Simulation summary

Compound; Space group; Case; Functional; Theoretical E_g [eV]
SnGeO3; #12; -1.5% biaxial strain in the (001) plane; r²SCAN+rVV10; 0.70